According to r2SCAN, AuScO [P-1] has a volume of 14.8 Å³ per atom.
At the r2SCAN level, AlMn3LaN4 [P4/mmm] shows a volume of 11.5 Å³ per atom.